Calculated properties

At the DFT (r2SCAN) level, Hf3GaC2 in P63/mmc shows a r2SCAN electron-phonon resistivity at room temperature in the lowest-resistivity direction of 15.47 μΩ cm.
According to DFT (r2SCAN), CaPd4Te2 in P42/mnm has a volume of 19.8 Å3/atom.
According to DFT (r2SCAN), Cs2TlRuF6 in Fm-3m has a shear modulus G of 14 GPa and an elastic modulus of 38 GPa.
According to DFT (r2SCAN), RbY(TeO3)2 in Pnma has a density ρ of 4.80 g/cm^3, an E_compound − E_competing phases of -33 meV/atom and an E_coh of 4.68 eV atom⁻¹.
According to DFT (r2SCAN), Cu4O3 in I41/amd has a bulk elastic modulus of 140 GPa.
According to DD-r2SCANH with spin-orbit coupling, Sr2Ca2P2O in I4/mmm has a calculated band gap of 2.25 eV.
At the HSE06 with spin-orbit coupling level, CuHg2AlSe4 in I-4 shows a signed inversion gap at the HSE06 level (positive if normal, negative if inverted) of 0.81 eV, an Eg (HSE06+SOC) of 0.79 eV and a HSE06 topological band gap of 0.00 eV.
According to r2SCAN+D4, AlGeSe3 in R-3 has a volume of 23.3 Å3/atom.
At the DFT (r2SCAN) level, PbSc2S4(1 0 0) surface in Pnma shows a VBM depth below vacuum of 5.51 eV.
According to DFT (r2SCAN), SmNi2Ge2(1 1 6) surface in I4/mmm (NM calculation) has a specific surface energy of 1.38 J/m².
According to hybrid DFT (HSE06), CaNiGe2O6 in C2/c (remark: without scattering by spins) has a 300 K lattice thermal conductivity (LTC) along a from the Peierls–Boltzmann equation using HSE06 of 4.41 W/mK, a lattice thermal conductivity κb at room temperature from HSE06 BTE calculations of 3.80 W/mK, a HSE06 κph(300 K) along the crystallographic c axis from the Peierls–Boltzmann equation of 6.26 W/mK, an isotopically pure mean κL at room temperature (HSE06, BTE) of 4.93 W/mK and a lattice thermal conductivity along the most conductive direction at room temperature from the Boltzmann transport equation with HSE06 of 6.48 W/mK.
According to r2SCAN+rVV10, ordered Hg0.125Cd0.875Te in F-43m has a volume of 34.6 Å3/atom.
According to DFT (r2SCAN), Al2Si4O10(O2) in P-1 has an optical dielectric constant calculated with r2SCAN of 2.41.
According to DFT (PBEsol), Y2AlGe3(2 1 0) surface in Pnma has a specific surface energy of 1.00 J/m².
At the DFT (r2SCAN) level, Ni3Mo2O8(TeO3) in C2/m shows an avg. screening shift (O 1s) of 1.13 eV.
According to an independent-particle absorption spectrum (r2SCAN, shifted to HSE06's gap), BaSrLuBiO6 in Pc (gap: HSE06, wavelength: 302, thickness: 500) has a calculated optical absorption edge minus bandgap of 0.23 eV, a real refractive index (302 nm) of 2.70 and a birefringence (λ = 302 nm) of 0.046.